DFT results

When C(ads) on Mo₃Si(110) (Si termination, CO precoverage 3.0 nm⁻²) (1.35 nm² of surface per periodic cell) is calculated with optB88-vdW//rev-vdW-DF2 (remark: the same calculation in rev-vdW-DF2 missed its lab check on clean surfaces), the E_form using CH₄ gas and H₂ gas as references is 2.41 eV and the change in E_ads with respect to the pristine surface (positive = less strongly bound) is -0.03 eV.
When SiH3 adsorbed on Rh(111) precovered with 11.9 F per nm² (1.01 nm² cell) is calculated with r2SCAN+rVV10//rev-vdW-DF2 (remark: the same calculation in rev-vdW-DF2 missed its lab check on clean surfaces; an adsorbed state may be short-lived; the slab's lower magnetic state isn't used), the E_form using SiH₄ gas and H₂ gas as references is -0.47 eV.
We ran HISS on an O vacancy near the interface of SiO2 on the polar faces of 4H-SiC (model 3) (3.1 Å into the amorphous SiO2 from interface 2, the C face, (000-1), of 4H-SiC against SiO2, at a site bonded to 2 Si, Fermi level at the VBM of 4H-SiC, against O2 molecules) (remark: one site in one model; not checked against measurements) and found that its defect formation energy E_f for q = 0 is 5.56 eV.
We ran optB88-vdW//rev-vdW-DF2 on SiHCl₂* on Si-terminated tetragonal WSi₂(112) with O* preadsorbed at 14.5 nm⁻² (1.24 nm² of surface per periodic cell) (remark: the same calculation in rev-vdW-DF2 missed its lab check on clean surfaces; the surface itself rearranges; the layer rearranges into a higher form than its reference, and a lower one may exist; an adsorbed state may be short-lived; the layer has a lower arrangement that the search missed; may include a further rebuilding of the surface) and found that its ΔEf (vs. HCl(g), SiH₄(g), H₂(g)) is -1.10 eV and its change in E_ads with respect to the pristine surface (positive = less strongly bound) is 1.65 eV.
We ran r2SCAN on Zn on Si's site near the interface of amorphous SiO2 on amorphous InGaZnO4 (5.7 Å into the amorphous SiO2 from interface 2, at a site bonded to 4 O, Fermi level at the VBM of amorphous InGaZnO4, against hcp Zn and Si) (remark: one site in one model; not checked against measurements) and found that its defect formation energy E_f for q = 0 is 8.98 eV and its defect formation energy E_f for q = -1 is 9.83 eV.
We ran optB88-vdW//rev-vdW-DF2 on Al(C₂H₅)(N(CH₃)₂) adsorbed on Al-terminated D0₂₃-ZrAl₃(110) (remark: the same calculation in rev-vdW-DF2 missed its lab check) and found that its formation energy ΔEf with respect to solid aluminum and gaseous CH₄, NH₃ and H₂ is 1.00 eV.
When OH adsorbed on Ru/Si-terminated CsCl-type RuSi(110) precovered with 12.3 Si per nm² (0.97 nm² of surface per periodic cell) is calculated with RPBE//rev-vdW-DF2 (remark: the same calculation in rev-vdW-DF2 missed its lab check on clean surfaces), the E_form using H₂O gas and H₂ gas as references is -0.50 eV and the change in E_ads with respect to the pristine surface (positive = less strongly bound) is -0.36 eV.
We ran optB88-vdW//rev-vdW-DF2 on adsorbed CHC on Ir(111) with preadsorbed N at 5.8 atoms/nm² (1.03 nm² of surface per periodic cell) (remark: the same calculation in rev-vdW-DF2 missed its lab check on clean surfaces; the layer rearranges into a higher form than its reference, and a lower one may exist) and found that its E_form using CH₄ gas and H₂ gas as references is 3.63 eV and its change in E_ads with respect to the pristine surface (positive = less strongly bound) is 1.01 eV.
When an interstitial H atom near the interface of a Si₂N₂O layer on Si(001) (d = 0.1 Å from interface 2 into the a-Si₂N₂O, q = +1: bonded to 1 N, q = -1: bonded to 1 Si, Fermi level at the valence-band maximum of Si, relative to H₂ molecules) is calculated with HSE06 (remark: one site in one model; not checked against measurements), the defect formation energy E_f for q = 0 is 1.15 eV.
We ran optB88-vdW//rev-vdW-DF2 on Hf(HN(CH3)2)(N(CH3)2)(NH2)Cp adsorbed on Hf/N-terminated HfN(100) (remark: the same calculation in rev-vdW-DF2 missed its lab check; some starts fell apart, so it may be short-lived) and found that its formation energy ΔEf with respect to solid hafnium and gaseous CH₄, NH₃ and H₂ is 3.99 eV.
When SiOC(CH3)(CHC(CH3)(O)) adsorbed on Sc/Si-terminated ScSi(010) (axes c < a < b) is calculated with optB88-vdW//rev-vdW-DF2 (remark: the same calculation in rev-vdW-DF2 missed its lab check), the formation energy ΔEf with respect to gaseous CH₄, H₂O, SiH₄ and H₂ is 2.16 eV.
When Ni(CO) adsorbed on Si-terminated NiSi2(111) precovered with 10.4 Si per nm² (1.15 nm² cell) is calculated with rev-vdW-DF2 (remark: this method missed its lab check on clean surfaces), the formation energy ΔEf with respect to solid nickel and gaseous CH₄, H₂O and H₂ is 1.20 eV and the change in E_ads with respect to the pristine surface (positive = less strongly bound) is 0.27 eV.
When a Si vacancy close to the SiO₂/strained Si₀.₇₅Ge₀.₂₅(110) interface (in-plane lattice constant of Si) (interface 1, 8.7 Å into the Si₀.₇₅Ge₀.₂₅ layer, first shell 3 Ge + 1 Si, EF at the VBM (Si₀.₇₅Ge₀.₂₅), μ_Si from elemental Si) is calculated with HSE06 (remark: one site in one model; not converged with the cell's size; not checked against measurements), the defect formation energy E_f for q = +1 is 3.49 eV.
We ran r2SCAN+rVV10 on interstitial O near the interface of amorphous HfO2 on monolayer WS2 (0.3 Å into the monolayer WS2 from interface 1, bonded to 3 Hf at charge +1, bonded to 3 Hf at charge -2, Fermi level at the VBM of monolayer WS2, against O2 molecules) (remark: one site in one model; the defect moves or rebonds away from this site; its depth differs with its charge; not checked against measurements) and found that its defect formation energy E_f for q = +1 is 0.49 eV.
We ran HISS on H interstitial near the interface of a-SiO₂ and the (010) face of β-phase Ga₂O₃ (2.1 Å into the β-Ga2O3 from interface 2, bonded to 1 O at charge +1, bonded to 1 O at charge -1, Fermi level at the VBM of β-Ga2O3, against H2 molecules) (remark: one site in one model; the H stays a proton, with its electrons on the stack's own atoms; not checked against measurements) and found that its defect formation energy E_f for q = -1 is 5.35 eV.
When Co(CH₂CHCH)(CO)₃ on the Co/Si-terminated (110) surface of CoSi₂ is calculated with r2SCAN+rVV10//rev-vdW-DF2 (remark: the same calculation in rev-vdW-DF2 missed its lab check), the formation energy ΔEf with respect to solid cobalt and gaseous CH₄, H₂O and H₂ is 8.11 eV.